formula; space group; method; elastic shear modulus [GPa]; E-modulus [GPa]; Poisson ratio; crystal density [g/cm3]; inverse volume compressibility [GPa]; A^U
Au₃AgMg₄; R3̄m, rhombohedral; r²SCAN; 32.5; 86.5; 0.33; 9.38; 85.8; 2.5